adsorbed layer of H atoms on Mo(110), 1.12 nm² cell
functional: rev-vdW-DF2
remark: at best metastable in rev-vdW-DF2
WF at 22.3 per nm²: 5.01 eV
layer-averaged Bader charge of the adsorbates at a surface density of 22.3 nm⁻²: -0.33 e
WF at 23.2 per nm²: 5.07 eV
layer-averaged Bader charge of the adsorbates at a surface density of 23.2 nm⁻²: -0.35 e

cubic Cu (Fm-3m, no. 225), suspended (100)-oriented film, 1.07 nm in thickness,, 6 atomic layers, with 7.8 O atoms/nm² adsorbed in an ordered layer on the top face
functional: PBEsol on rescaled r2SCAN geometries
remark: this method missed its lab check on elements' work functions
average work function of the top and bottom surfaces: 4.92 eV

an adlayer of NO on Ru(10-15), 1.35 nm² cell
functional: rev-vdW-DF2
WF at 17.7 per nm²: 5.96 eV
layer-averaged Bader charge of the adsorbates at a surface density of 17.7 nm⁻²: -0.39 e

clean RuAl(110) surface after uptake of 12.0 I atoms/nm², 1.00 nm² cell
functional: RPBE//r2SCAN+rVV10
remark: a rebuilt layer, which a real surface needn't reach; r2SCAN+rVV10 missed its lab check on level shifts; r2SCAN+rVV10's magnetism here may be an artefact
work function: 5.32 eV
work function change relative to the unmodified surface: 0.74 eV